DFT results

- Br8 Mn1 Na3 Rb3 in R-3m, rhombohedral: r2SCAN+U+rVV10 site moments (Mn) 4.60 μB